Computed values

We ran DD-r2SCANH with spin-orbit coupling on Cu4Ca3SrN4 in P-4m2 and found that its calculated band gap is 0.91 eV. When Ti8N5 in P-4m2 is calculated with DFT-r2SCAN, the bulk modulus is 220 GPa. We ran DFT-r2SCAN on Zn2PtTi5 in P-4m2 (remark: the magnetic order is undecided) and found that its maximum local magnetic moment is 0.79 μB, its J_s is 0.00 T, its magnitude of the spin polarization at the Fermi level is 0.00 % and its E(lowest non-FM order) − E(FM) is -2 meV per magnetic atom. We ran r2SCAN+rVV10 on BiNa2KTe3 in P213 and found that its net magnetization is 0.00 μB/atom. We ran r2SCAN, against HSE06's band edges on the point defect P_{S} in ordered ZnSe0.5S0.5 in P-4m2 and found that its ionization energy of the deepest defect level, measured from the nearer band edge is 0.80 eV and its dopant acceptor level above the VBM is 0.80 eV. We ran DFT-r2SCAN on AlZrRu2 in Fm-3m and found that its bulk modulus is 203 GPa. We ran DFT-r2SCAN on the (0001) face of Pb3Rh8Sc6 in P3m1 and found that its non-dissociative H2O adsorption energy with the r2SCAN functional is -1.10 eV. We ran DFT-r2SCAN on V3Rb2O8 in P4bm and found that its particle elongation (Gibbs–Wulff construction) is 1. We ran DFT-r2SCAN on Y7PbN7 in P4/mmm and found that its net magnetization is 0.00 μB/atom. When chalcopyrite cadmium silicon arsenide in I-42d is calculated with DFT-r2SCAN, the G-modulus is 35 GPa and the Young's modulus is 89 GPa. We ran r2SCAN+rVV10 on TaPdBaKO6 in F-43m and found that its net magnetization is 0.00 μB/atom. We ran r2SCAN+rVV10 on Bi4Ba10O3 in I4/mmm and found that its G-modulus is 21 GPa and its Young's modulus is 53 GPa.